Crystal, Space group, System, Theory, γ_surf [J/m^2]
rhombohedral Ti3N2, "R-3c, no. 167", (10-14) facet, PBEsol, 2.6